| Crystal | Symmetry | Case | Method | Remark | Result | experiment |
|---|---|---|---|---|---|---|
| MoSeTe | C2/m | sheet, 1 layer | DFT (LDA) | - | ionisation energy 5.2 eV | - |
| AuCoFe2 | Pmmm | (1 1 0) facet, 8.7 Å thick film | DFT (LDA) | - | net spin moment 1.8 μB per atom | - |
| AlGaIn2Se2Te2 | Pm | two-dimensional crystal, 1-layer-thick film | r2SCAN+D3(BJ) | doubtful | ionisation energy 6.0 eV | - |
| AgBS2 | I-42d | - | PET-OMat-S (machine-learned potential) | - | elastic constant C11 135.2 GPa; elastic constant C12 78.65 GPa; elastic constant C13 74.31 GPa; elastic constant C33 107.0 GPa; elastic constant C44 -51.66 GPa | - |
| tetragonal diiron arsenide | P4/nmm | - | DFT-PBE | - | E_f -0.1 eV atom⁻¹ | - |
| antimony selenide | Pnma | two-dimensional crystal, 2L | RPBE+D3(BJ) | - | CBM depth below vacuum 4.3 eV | Sb2Se3 (Pnma): electron affinity = 4.15 eV |
| Ga3InS2Se2 | P3m1 | substitutional Br on the Se site (site 1 of 2), 12.5% Br substitution | PBE+D3(BJ) | - | lattice constant a 3.769 angstrom; mean distance between the dopant and its 3 nearest neighbours 2.694 angstrom; relative variation of the volume per atom 1.076 % | - |
| Al4As3P | P-43m | - | PET-MAD-S 1.6+D3(BJ) (machine-learned potential) | - | Hill-averaged shear modulus GH 42.16 GPa; Hill-averaged Young's modulus 106.0 GPa; maximum phonon frequency at Γ (simulation cell) 401.0 cm^-1; enthalpy of mixing ΔH_mix from the F-43m end members AlAs and AlP 5.061 meV/atom; polycrystalline Poisson's ratio ν (Hill average) 0.257; empirically predicted hardness HV 6.367 GPa | - |
| O6Pt3Zn | Cmmm | - | DFT-HSE06 | - | computed widest gap in the density of states around EF 1.202 eV; computed E_LUMO − E_HOMO 1.202 eV | - |
| CrSn2 | - | (0001)-oriented film, approx. thickness 7 Å, W instead of the outermost Cr | DFT-PBEsol | - | electron work function 4.4 eV | - |
| Al3Pt2 | P-3m1 | (10-10) facet, 10.9 Å thick film | DFT-PBEsol | - | nearest-neighbor distance averaged over all atoms 2.483 angstrom; z_max − z_min of the slab's atomic positions 9.493 angstrom; minimum interatomic distance 2.439 angstrom | - |
| Ag9InSbSn | P4mm | neutral interstitial B atom, 24-atom supercell, elemental reference states | DFT (LDA) | doubtful: it includes the strain energy of another functional's geometry | E_f 1.8 eV | - |
| AlCuTi2 | Pmmm | - | DFT-PBEsol | - | softest optical mode frequency at q = 0 (negative if unstable) 158.3 cm^-1 | - |
| NbSb2Ta | Imm2 | (0 1 0) facet, 5.6 Å thick film | DFT-PBE | doubtful: it includes the strain energy of another functional's geometry | surface formation energy 1.5 J/m2 | - |
| BiSbTe3 | C2/m | sheet, 2 layers | r2SCAN+D3(BJ) | - | electron effective mass 0.10 m_0 | - |
| F4MgZn | I41md | - | SevenNet-l3i5+D3(BJ) (machine-learned potential) | - | E_f -3.0 eV atom⁻¹ | - |
| VMoN2 | P-6m2 | (11-20) surface, 6.9 Å film | DFT-PBEsol | - | surface formation energy 2.8 J/m2 | - |
| C2NTa6 | P312 | neutral vacancy on the C sublattice (site 1 of 2), supercell of 27 atoms | SCAN | - | density of states within about 0.4 eV of the Fermi energy 0.411 states/eV per atom | - |
| Ni2Pt | Immm | (0 0 1) facet, 15.5 Å thick film | DFT-PBEsol | - | net spin moment 0.6 μB per atom | - |
| damiaoite (In2Pt) | - | (1 1 1) facet, 7.5 Å thick film | DFT-PBEsol | - | density of states within about 0.2 eV of the Fermi energy 0.570 states/eV per atom | - |
| Na3As-type sodium phosphide | - | substitutional Si on the P site, sublattice concentration 1/6 | DFT-PBEsol | - | energy of substitution 2.3 eV | - |
| CoIr2 | C2/c | - | DFT-PBEsol | - | density of states within about 0.2 eV of the Fermi energy 1.215 states/eV per atom; spin polarisation in the vicinity of the Fermi level 1.13 % | - |
| S6SeTeZr4 | - | two-dimensional crystal | DFT-PBE | - | CBM depth below vacuum 5.2 eV | - |
| face-centered cubic palladium | - | (0 0 1) facet, 17.4 Å thick film | PBE+SOC | - | electron work function 5.1 eV | Pd (Fm-3m): work function = 4.99 eV (Richardson value, thermionic emission) |
| GeNi2Pd3Si2V | Pm | - | DFT-PBEsol | - | mean Si–neighbor distance (9 nearest neighbors) 2.439 angstrom; mean Ge–neighbor distance (9 nearest neighbors) 2.597 angstrom | - |
| boron nitride | P-6m2 | - | rev-vdW-DF2 | doubtful | c 6.522 angstrom | a = 2.504, c = 6.674 Å (α-BN, graphite type) |
| Ga4LiY | P-6m2 | (11-20) facet, 8.7 Å thick film | DFT-PBEsol | - | density of states within about 0.2 eV of the Fermi energy 0.582 states/eV per atom | - |
| Al5GaN6 | Cm | neutral vacancy on the Al sublattice (site 5 of 5), 36-atom supercell, elemental reference states | PBE+D3(BJ) | doubtful: it includes the strain energy of another functional's geometry | E_f 9.5 eV | - |
| IrSbS | Pmn21 | (100) surface, 5.8 Å film | DFT (LDA) | - | surface formation energy 1.7 J/m2 | - |
| C3GeSi3Sn | R3m | (11-20) facet, 8.4 Å thick film | DFT-PBEsol | - | nearest-neighbor distance averaged over all atoms 1.952 angstrom; z_max − z_min of the slab's atomic positions 8.673 angstrom; minimum interatomic distance 1.767 angstrom | - |
| CsRbAgSbCl6 | F-43m | - | DFT-r2SCAN | doubtful: the cell and its end members may not have kept one structure | enthalpy of mixing ΔH_mix from the Fm-3m end members Cs2AgSbCl6 and Rb2AgSbCl6 0.402 meV/atom | - |
| D022 VAl3 | I4/mmm | (100) surface, 7.5 Å film | vdW-DF | - | density of states within about 0.2 eV of the Fermi energy 0.608 states/eV per atom; spin polarisation in the vicinity of the Fermi level -10.89 %; largest local spin magnetic moment μ_spin 1.068 Bohr magnetons | - |